Computed values

Q: What does r²SCAN+rVV10 give for Br2F8Mn [P-1]?
A: The E_f is -1.43 eV per atom.

Task: estimate the DFT (r2SCAN) result for CsRb3Cd2Ge2 [Pm].
Answer: E_f -0.19 eV per atom

Task: estimate the DFT (r2SCAN) result for Y2NiB10 [Pbam].
Answer: E_f -0.57 eV per atom

Task: estimate the DFT (r2SCAN) result for AuC2NiV4 [P-6m2].
Answer: E_f -0.38 eV per atom

Task: estimate the DFT (r2SCAN) result for Ta4Ti2W3 [P-3m1].
Answer: E_f -0.03 eV per atom

Q: What does DFT (r2SCAN) give for Mg6Ga2Al [C2/m]?
A: The E_f is -0.04 eV per atom.

Q: What does DFT (r2SCAN) give for Ge2Mn2Np [I4/mmm]?
A: The E_f is -0.51 eV per atom.

Q: What does DFT (r2SCAN) give for La4Y3In4 [Immm]?
A: The E_f is -0.46 eV per atom.